Formula & Case & Method & Remark & Overall ΔE per removed atom [eV] \\
\hline
surface-fluorinated monoclinic ZrO$_2$($\bar{1}$11) (F coverage: 18.0 atoms/nm²) & reaction Zr* + 4 F* + 4 HNMe2(g) → Zr vacancy + Zr(NMe2)4(g) + 4 HF(g) at a top Zr atom (originally bonded to 6 F; already out on the surface, 6.4 Å from its lattice site), after surface restructuring, in a cell of 1.33 nm² & ωB97M-V//r2SCAN+rVV10 & r2SCAN+rVV10 missed its lab check on which materials etch; the surface has many rebuilt forms, and lower ones may exist; the surface is metastable, as it has a lower form & 7.46 \\
α-AlF$_3$(01$\bar{1}$2) with a single AlF$_3$ ad-unit & reaction Al* + 3 F* + 2 iPrOH(g) → AlF(OiPr)2(g) + 2 HF(g) at the added Al atom (originally bonded to 5 F), 1.92 nm² slab cell & rev-vdW-DF2//r2SCAN+rVV10 & r2SCAN+rVV10 missed its lab check on which materials etch & 3.77 \\